Computed values

Ni₁₅O₁₆ (C2/m); r2SCAN meta-GGA; volume 9 Å³ per atom
Cr2SiO4 (Fddd); HSE06 hybrid DFT; largest atomic moment 3.01 μB; magnetisation 0.00 T; lead of parallel spins over the best other order -136 meV per magnetic atom
AgCuHgGeS₄ (I4̄); r2SCAN meta-GGA; formation energy -0.3 eV per atom
FeNiP (P6̄2m); r2SCAN meta-GGA; theoretical band gap 0.0 eV
Li₃Ni₄SbO₈ (P1̄); r2SCAN+U; shear modulus 90 GPa; Young's modulus 224 GPa
Hf₂Sb₃Te (Pnnm), slab: large; r2SCAN meta-GGA; adsorption energy of F by r2SCAN -2.517 eV
molybdite (molybdic anhydride), interstitial aluminum atom; the study of a defect in HSE06 (with r2SCAN+rVV10's lattice and size correction); defect's donor level by HSE06, below the conduction-band bottom 1.10 eV; defect's deepest level by HSE06, from the nearer band edge 1.33 eV
LaNi₂In(001) surface (Pmma); r2SCAN meta-GGA; adsorption energy of whole H2O in r2SCAN -0.64 eV